compound; case; functional; remark; result
aqueous oxidation of the Si-Si bond of Si(SiH3)F2-SiH3 (a cluster model of silicon) by H2O2 with H3O⁺; 3 additional explicit water molecules, 1 M preassociated etchant, stepwise oxidation; ωB97M-V/C-PCM//B3LYP-D4; this method missed its lab check; "Gibbs free energy of the reactant complex relative to the separated reactants at 25 °C 23.0 kJ/mol; Gibbs free energy change for forming the intermediate adduct from the separated reactants at 25 °C 65.3 kJ/mol; G(TS2) − G(separated reactants) for Si–O bond making, Si–Si and O–O bond breaking and H transfer at 25 °C 105.2 kJ/mol; G(product complex) − G(separated reactants) at 25 °C -543.1 kJ/mol"
Ge–O bond cleavage by aqueous F⁻ in Ge(OH)₂F-OSiH₃ (a cluster model of SiGe oxide); 3 extra explicit H2O, [etchant] = 1 M, associative pathway; PBE0-D3(BJ)/SMD//B3LYP-D4; this method missed its lab check; "Gibbs free energy of the reactant complex relative to the separated reactants at 25 °C 8.9 kJ/mol; G_rel of the 1st TS (forming Ge–F bond, 25 °C, zero at separated reactants) 24.5 kJ/mol; free-energy difference at 25 °C (first intermediate, an adduct, minus separated reactants) -16.3 kJ/mol; G(TS2) − ΣG(isolated reactants) for the Ge–O bond-forming step at 25 °C 13.5 kJ/mol; relative Gibbs energy of the adduct INT2 (25 °C, separated reactants as zero) 8.2 kJ/mol; Gibbs free energy of TS3 (2 H transfers) relative to the separated reactants at 25 °C 37.8 kJ/mol"
Si-Si bond cleavage in SiH₂(OH)-SiF₃ (a cluster model of silicon) by HF in aqueous solution; 3 extra explicit H2O, [etchant] = 1 M, associative pathway; ωB97M-V/SMD//B3LYP-D4; this method missed its lab check; "Gibbs free energy of the reactant complex relative to the separated reactants at 25 °C 21.6 kJ/mol; free energy of TS1 with respect to the isolated reactants at 25 °C (Si–F formation with 2 H transfers) 30.9 kJ/mol; free-energy difference at 25 °C (first intermediate, an adduct, minus separated reactants) 14.2 kJ/mol; ΔG‡ of TS2 (Si–Si scission, 25 °C) measured from the separated reactants 28.2 kJ/mol; Gibbs energy of the 2nd intermediate with respect to the infinitely separated reactants at 25 °C (bond ruptured, new group attached to the centre) 15.1 kJ/mol; G(TS3) − ΣG(isolated reactants) for Si–O bond making with H transfer at 25 °C 15.6 kJ/mol"
Si(OH)F-Si + F⁻ reaction in water (Si–Si cleavage, (100)-like edge of the H-capped Si10 cage); 3 extra explicit H2O, [etchant] = 1 M, associative pathway; ωB97M-V/SMD//B3LYP-D4; this method missed its lab check; "Gibbs free energy of the reactant complex relative to the separated reactants at 25 °C 15.1 kJ/mol; free-energy difference at 25 °C (first intermediate, an adduct, minus separated reactants) -0.3 kJ/mol; Gibbs energy of the 2nd intermediate with respect to the infinitely separated reactants at 25 °C (bond ruptured, new group attached to the centre) 12.3 kJ/mol; G_rel of the 3rd TS (H transfer, T = 25 °C, zero at separated reactants) 20.1 kJ/mol; G(product complex) − G(separated reactants) at 25 °C -100.4 kJ/mol"
wet-etch reaction in which aqueous HF₂⁻ breaks the Si-Si bond of silicon modeled as a Si(SiH₃)₂(OH)-SiH₃ cluster; 3 extra explicit H2O, [etchant] = 1 M, associative pathway; DLPNO-CCSD(T)/CBS//B3LYP-D4 plus ωB97M-V/SMD solvation; this method missed its lab check; "Gibbs free energy of the reactant complex relative to the separated reactants at 25 °C 19.5 kJ/mol; G_rel of the 1st TS (forming Si–F bond, 25 °C, zero at separated reactants) 64.7 kJ/mol; free-energy difference at 25 °C (first intermediate, an adduct, minus separated reactants) 46.5 kJ/mol; Gibbs energy of the 2nd intermediate with respect to the infinitely separated reactants at 25 °C (bond ruptured, new group attached to the centre) 75.6 kJ/mol; Gibbs free energy of TS3 (2 H transfers) relative to the separated reactants at 25 °C 84.8 kJ/mol; G(product complex) − G(separated reactants) at 25 °C -83.9 kJ/mol"
aqueous cleavage of the Si-O bond of Si(OSiH3)(OH)2-OSiH3 (a cluster model of SiO2) by water (helped by acetic acid); 3 extra explicit H2O, [etchant] = 1 M, associative pathway; LC-ωPBE-D3(BJ)/SMD//B3LYP-D4; this method missed its lab check; "Gibbs free energy of the reactant complex relative to the separated reactants at 25 °C 13.5 kJ/mol; G_rel of the 1st TS (forming Si–O bond, 25 °C, zero at separated reactants) 62.1 kJ/mol; free-energy difference at 25 °C (first intermediate, an adduct, minus separated reactants) 53.4 kJ/mol; relative Gibbs energy of the adduct INT2 (25 °C, separated reactants as zero) 77.9 kJ/mol; relative free energy ΔG of the adduct INT3 at 25 °C with the separated reactants as reference 74.5 kJ/mol; G(product complex) − G(separated reactants) at 25 °C 31.5 kJ/mol"
aqueous cleavage of the Si-O bond of SiF3-OB(OH)3⁻ (a cluster model of borosilicate glass) by water; +3 explicit H2O, pure H2O, associative; LC-ωPBE-D3(BJ)/SMD//B3LYP-D4; this method missed its lab check; "Gibbs free energy of the reactant complex relative to the separated reactants at 25 °C 12.4 kJ/mol; G_rel of the 1st TS (forming Si–O bond, 25 °C, zero at separated reactants) 30.7 kJ/mol; free-energy difference at 25 °C (first intermediate, an adduct, minus separated reactants) 19.9 kJ/mol; relative Gibbs energy of the adduct INT2 (25 °C, separated reactants as zero) -2.3 kJ/mol; G_rel of the 3rd TS (H transfer, T = 25 °C, zero at separated reactants) 17.0 kJ/mol; relative free energy ΔG of the adduct INT3 at 25 °C with the separated reactants as reference 5.9 kJ/mol"
aqueous reaction SiH(OH)₂-NHSiH₃ + HF + H₃O⁺ (Si–N cleavage, silicon nitride cluster model); associative reaction path, 1 M etchant as a preformed complex, 3 added explicit waters; r²SCAN-D4/SMD//B3LYP-D4; this method missed its lab check; "Gibbs free energy of the reactant complex relative to the separated reactants at 25 °C 17.7 kJ/mol; G(TS1) − G(separated reactants) for Si–F bond formation with H transfer at 25 °C 26.8 kJ/mol; Gibbs free energy change for forming the intermediate adduct from the separated reactants at 25 °C -27.0 kJ/mol; Gibbs energy of the Si–N cleavage transition state (TS2) at 25 °C measured from the reactants at infinite separation -19.8 kJ/mol; G(product complex) − G(separated reactants) at 25 °C -63.9 kJ/mol"
the aqueous cleavage of the Ge-O bond of Ge(OGeH3)(OH)2-OGeH3 (a cluster model of GeO2) by water; 3 further explicit waters, in pure water, associative path; ωB97M-V/SMD//B3LYP-D4; this method missed its lab check; "Gibbs free energy of the reactant complex relative to the separated reactants at 25 °C 13.5 kJ/mol; free-energy difference at 25 °C (first intermediate, an adduct, minus separated reactants) 32.7 kJ/mol; relative Gibbs energy of the adduct INT2 (25 °C, separated reactants as zero) 66.2 kJ/mol; relative free energy ΔG of the adduct INT3 at 25 °C with the separated reactants as reference 33.5 kJ/mol; fourth transition-state free energy with respect to infinitely separated reactants (germanium–oxygen bond cleavage, 25 °C) 37.3 kJ/mol; G(product complex) − G(separated reactants) at 25 °C 18.4 kJ/mol"
Si-O bond breaking by H2O, with assistance from NH₃, in the water-solvated Si(OH)₃-OSiH₃ cluster model of SiO₂; 3 extra explicit H2O, [etchant] = 1 M, associative pathway; LC-ωPBE-D3(BJ)/SMD//B3LYP-D4; this method missed its lab check; "Gibbs free energy of the reactant complex relative to the separated reactants at 25 °C 8.9 kJ/mol; G(TS1) − G(separated reactants) for Si–O bond formation with H transfer at 25 °C 56.2 kJ/mol; Gibbs free energy change for forming the intermediate adduct from the separated reactants at 25 °C 40.4 kJ/mol; Gibbs energy of the Si–O cleavage transition state (TS2) at 25 °C measured from the reactants at infinite separation 64.7 kJ/mol; G(product complex) − G(separated reactants) at 25 °C 21.3 kJ/mol"
aqueous oxidation of the Si-Si bond of SiH3-SiH3 (a cluster model of silicon) by H2O2 with HF; extra explicit H2O: 3, etchant: 1 M and preassociated, oxidation: single-step; LC-ωPBE-D3(BJ)/SMD//B3LYP-D4; this method missed its lab check; "Gibbs free energy of the reactant complex relative to the separated reactants at 25 °C 24.7 kJ/mol; Gibbs energy of the transition state relative to the separated reactants (2 Si-O bonds form, Si-Si breaks, O-O breaks and 4 H transfers, 25 °C) 151.6 kJ/mol; G(product complex) − G(separated reactants) at 25 °C -473.1 kJ/mol"
aqueous cleavage of the Ge-H bond of GeH(GeH3)2-H (a cluster model of germanium) by two HF; direct mechanism with no adduct intermediate, 3 additional explicit waters, preformed etchant complex at 1 mol/L; ωB97M-V/C-PCM//B3LYP-D4; this method missed its lab check; "Gibbs free energy of the reactant complex relative to the separated reactants at 25 °C 53.3 kJ/mol; G(TS) − ΣG(isolated reactants) at 25 °C for Ge–F formation and Ge–H scission with transfer of 4 H 153.7 kJ/mol; G(product complex) − G(separated reactants) at 25 °C 35.1 kJ/mol"
wet-chemical Si-H bond oxidation by aqueous HOCl in a SiH(SiH₃)₂-H cluster representing silicon; oxidation in a single elementary step, 1 molar etchant, 3 more waters included explicitly; ωB97M-V/C-PCM//B3LYP-D4; this method missed its lab check; "Gibbs free energy of the reactant complex relative to the separated reactants at 25 °C 33.1 kJ/mol; Gibbs energy of the transition state relative to the separated reactants (Si-O forms, H-O forms, Si-H breaks, O-Cl breaks and 2 H transfers, 25 °C) 152.6 kJ/mol; G(product complex) − G(separated reactants) at 25 °C -309.9 kJ/mol"
aqueous cleavage of the Hf-O bond of Hf(OH)3-OAl(OH)2(H2O) (a cluster model of doped or mixed HfO2) by acid hydrolysis with H3O⁺; 3 extra explicit H2O, [etchant] = 1 M, hydrolysis pathway; ωB97M-V/C-PCM//B3LYP-D4; "this method missed its lab check; includes the metal's uptake of water; the metal may hold too few waters; forms with a further bridge, which can be much lower, were left out"; "Gibbs free energy of the reactant complex relative to the separated reactants at 25 °C -122.0 kJ/mol; Gibbs energy of the activated complex for hafnium–oxygen bond rupture minus that of the isolated reactants at 25 °C -68.7 kJ/mol; G(product complex) − G(separated reactants) at 25 °C -103.0 kJ/mol"
aqueous-phase hydrolysis of the Zr-O linkage by H₃O⁺ in the Zr(OH)₂F-OZr(OH)₃ cluster representing ZrO₂; 3 extra explicit H2O, [etchant] = 1 M, hydrolysis pathway; PBE0-D3(BJ)/SMD//B3LYP-D4; "this method missed its lab check; includes the metal's uptake of water; the metal may hold too few waters; forms with a further bridge, which can be much lower, were left out"; "Gibbs free energy of the reactant complex relative to the separated reactants at 25 °C -85.3 kJ/mol; Gibbs energy of the activated complex for zirconium–oxygen bond rupture minus that of the isolated reactants at 25 °C -34.3 kJ/mol; G(product complex) − G(separated reactants) at 25 °C -60.0 kJ/mol"
aqueous-phase hydrolysis of the Mo-O linkage by H₃O⁺ in the MoO₂(OH)-OMoO₂OH cluster representing MoO₃; 3 extra explicit H2O, [etchant] = 1 M, hydrolysis pathway; LC-ωPBE-D3(BJ)/SMD//B3LYP-D4; "this method missed its lab check; probably too high, as the hydronium must stay beside the bond; includes the metal's uptake of water; the metal may hold too few waters; forms with a further bridge, which can be much lower, were left out"; "Gibbs free energy of the reactant complex relative to the separated reactants at 25 °C 33.2 kJ/mol; G(product complex) − G(separated reactants) at 25 °C 55.6 kJ/mol"